First-principles data

When the reaction Ir(Cp)* + H* → Ir* + CpH* on Ir(211) is calculated with rev-vdW-DF2 (remark: the saddle is mainly another motion than the bond's breaking), the Ir-C distance in the transition state (breaking bond) is 2.56 Å, the C-H distance in the transition state (forming bond) is 1.17 Å, the magnitude of the transition state's imaginary frequency (rigid slab) is 103 cm-1, the net Bader charge on the adsorbate in the transition state is -0.07 e and the zero-point correction to the forward barrier is 0.08 eV. When the reaction Ir(CH2CHCH2)(CO)2* → Ir(CH2CHCH2)(CO)* + CO* on Si-terminated IrSi(011) (axes b < a < c) is calculated with rev-vdW-DF2 (remark: the barrier may be too low, as DFT didn't follow the whole path), the Ir-C distance in the transition state (breaking bond) is 2.55 Å, the magnitude of the transition state's imaginary frequency (rigid slab) is 98 cm-1, the net Bader charge on the adsorbate in the transition state is -0.85 e and the zero-point correction to the forward barrier is -0.01 eV.